{"compound": "wurtzite beryllium monoxide", "system": "vacancy-assisted diffusion of substitutional Li on Be sites, path: the lowest for long-range travel within one plane, charge -3", "method": "DFT-HSE06", "remark": "the pair may not be bound; a rival form or path lies close; not checked against measurements", "ΔP_min, lowest principal value of the transition-state elastic dipole tensor less the orientational average of the ground-state one (P > 0 for expansion) [eV]": -6.2, "middle eigenvalue of ΔP = P_saddle − ⟨P_ground state⟩, with ⟨ ⟩ the average over orientations (positive for lattice expansion) [eV]": -1.7, "ΔP_max, largest principal elastic dipole of the transition state after subtracting the orientation-averaged ground-state dipole (positive for dilatation of the crystal) [eV]": 5.5}